When Fe₆IrPdAl₈ [#139] is calculated with DFT (PBEsol), the density of states within about 0.4 eV of the Fermi energy is 0.853 states/eV per atom, the spin polarisation near the Fermi level is -48.48 %, the largest local magnetic moment (spin contribution) is 0.797 μB and the local orbital moment on the most magnetic species is 0.033 μB.
When Ca₄FeNi₂C₅ [#12] (-3% biaxial strain in the (001) plane) is calculated with HSE06 hybrid DFT (remark: not the ground state; doubtful: the run may have ended in a false, metastable or unconverged electronic or spin state), the density of states within about 0.4 eV of the Fermi energy is 0.166 states/eV per atom, the spin polarisation near the Fermi level is -14.68 %, the largest local magnetic moment (spin contribution) is 2.925 μB, the E_strained − E_unstrained is 28.41 meV atom⁻¹ and the average of the two in-plane principal stresses (tension taken as positive) is -3.625 GPa.
We ran r²SCAN+rVV10 on C₄H₂N₂Te₄ [#14] (at 4.5 GPa) (remark: doubtful: it relaxed to a cell whose proportions differ from the given one's by over 8%) and found that its density of states within about 0.4 eV of the Fermi energy is 0.258 states/eV per atom.
When LuCu6Se8 [Fm-3m] is calculated with DFT (PBEsol), the density of states within about 0.4 eV of the Fermi energy is 0.325 states/eV per atom, the Voigt–Reuss–Hill shear modulus is 11.46 GPa, the VRH-averaged elastic modulus E is 32.37 GPa, the C11 is 81.81 GPa, the C12 is 51.21 GPa and the C44 is 9.43 GPa.
When Ta₇Cu₆ [#166] (+1.5% biaxial strain in the (0001) plane) is calculated with rMGGAC, the density of states within about 0.4 eV of the Fermi energy is 0.753 states/eV per atom.
When Ag2InO4 [I41/a] is calculated with TASK, the density of states within about 0.4 eV of the Fermi energy is 0.478 states/eV per atom.
We ran DFT-LDA on YTaBi₂O₈ [#65] and found that its density of states within about 0.4 eV of the Fermi energy is 0.226 states/eV per atom.
When ordered Hf₀.₂₅Zr₀.₇₅S₀.₂₅Te₁.₇₅ [#156] (at 6 GPa) is calculated with HSE06+D3(BJ), the density of states within about 0.4 eV of the Fermi energy is 0.223 states/eV per atom.